Simulation summary

crystal  symmetry  case  functional  remark  result
Cd2Zn3Se4Te  #44  +3% biaxial strain in the (001) plane, other dimensions held  revPBE  -  E_strain 14.14 meV per atom; mean in-plane stress σ_∥ (positive = tensile) 2.406 GPa
B20 chromium monosilicide  -  +1% biaxial strain in the (001) plane  PET-OMAD-S (machine-learned potential)  -  E_strain 2.484 meV per atom; mean in-plane stress σ_∥ (positive = tensile) 3.321 GPa
LiCaSb  #129  +1% biaxial strain in the (001) plane  WC  -  E_strain 1.166 meV per atom; mean in-plane stress σ_∥ (positive = tensile) 0.731 GPa
Zn2SSe  P3m1  +3% biaxial strain in the (0001) plane, other dimensions held  Stillinger-Weber (force field)  -  E_strain 20.73 meV per atom; mean in-plane stress σ_∥ (positive = tensile) 4.922 GPa
NiZn5O6  #156  +1% biaxial strain in the (0001) plane  rigid-ion Morse (force field)  -  E_strain 1.239 meV per atom; mean in-plane stress σ_∥ (positive = tensile) 1.657 GPa
MgCo6P4  P-6m2  +2% uniaxial strain along [0001]  PET-OMAD-S (machine-learned potential)  -  E_strain 2.941 meV per atom; uniaxial stress σ (positive in tension) 4.192 GPa
double perovskite Na2LiAlH6  -  +1% uniaxial strain along [110]  DFT (PBEsol)  -  E_strain 0.162 meV per atom; uniaxial stress σ (positive in tension) 0.701 GPa
B11 TiCu  -  +1.5% biaxial strain in the (110) plane, other dimensions held  EAM (force field)  -  E_strain 5.119 meV per atom; mean in-plane stress σ_∥ (positive = tensile) 3.530 GPa
Heusler Co2MnGa  -  +1.5% uniaxial strain along [110], other dimensions held  MACE-MPA-0 (machine-learned potential)  -  E_strain 2.674 meV per atom; uniaxial stress σ (positive in tension) 4.743 GPa
wurtzite gallium mononitride  #186  +1.5% biaxial strain in the (11-20) plane  GFN1-xTB (tight binding)  -  E_strain 3.548 meV per atom; mean in-plane stress σ_∥ (positive = tensile) 2.874 GPa
MnVCS  P3m1  +2.4% biaxial strain in the (0001) plane, other dimensions held  PET-OMat-S (machine-learned potential)  -  E_strain 15.46 meV per atom; mean in-plane stress σ_∥ (positive = tensile) 8.742 GPa
NiTi  P21/m  -3% biaxial strain in the (010) plane  MEAM (force field)  doubtful: it relaxed to a cell whose proportions differ from the given one's by over 8%  E_strain 12.62 meV per atom; mean in-plane stress σ_∥ (positive = tensile) -5.009 GPa
TlGaSeTe  Fmmm  +1.6% uniaxial strain along [100], other dimensions held  DFT (PBEsol)  -  E_strain 1.597 meV per atom; uniaxial stress σ (positive in tension) 1.241 GPa
ordered MnSe0.5Te0.5  #187  -3.6% uniaxial strain along [0001]  SevenNet-l3i5 (machine-learned potential)  -  E_strain 1.717 meV per atom; uniaxial stress σ (positive in tension) -0.755 GPa
TaCu  R-3m  +2.25% biaxial strain in the (0001) plane  PET-MAD-S 1.6 (machine-learned potential)  -  E_strain 13.79 meV per atom; mean in-plane stress σ_∥ (positive = tensile) 4.565 GPa
Mg2CdZnO4  #6  +1.6% biaxial strain in the (001) plane  DFT (r2SCAN)  -  E_strain 3.197 meV per atom; mean in-plane stress σ_∥ (positive = tensile) 2.502 GPa
NiFe  #12  +3% uniaxial strain along [010]  MEAM (force field)  -  E_strain 6.654 meV per atom; uniaxial stress σ (positive in tension) 5.890 GPa
AlInGa2O6  #164  +0.75% biaxial strain in the (10-10) plane  DFT (PBE)  -  E_strain 0.805 meV per atom; mean in-plane stress σ_∥ (positive = tensile) 1.731 GPa
Sn8S3Se3Te2  #6  +3% uniaxial strain along [100], other dimensions held  optB88-vdW  -  E_strain 2.285 meV per atom; uniaxial stress σ (positive in tension) 0.755 GPa
NiAs-type MoN  P63/mmc  +2.25% uniaxial strain along [0001]  DFT (LDA)  doubtful  E_strain 10.85 meV per atom
HfSnGe2O8  #35  +1.5% biaxial strain in the (001) plane  DFT (PBEsol)  -  E_strain 4.679 meV per atom; mean in-plane stress σ_∥ (positive = tensile) 4.844 GPa
bismuth tellurium iodide  -  nanosheet, +1.5% biaxial strain in its plane  DFT (r2SCAN)  -  E_strain 2.569 meV per atom; mean in-plane 2D stress (positive = tensile) 0.547 N/m
β-disodium disulfide  -  -0.5% uniaxial strain along [0001]  PBE+D4  -  E_strain 0.086 meV per atom; uniaxial stress σ (positive in tension) -0.230 GPa
bismuth antimonate  #65  +0.8% uniaxial strain along [010]  TPSS  -  E_strain 0.571 meV per atom; uniaxial stress σ (positive in tension) 1.752 GPa